Computed values

Calculations on LiHf₃Re₂ (#129) with r²SCAN yield a cell volume per atom of 17.5 Å³ per atom.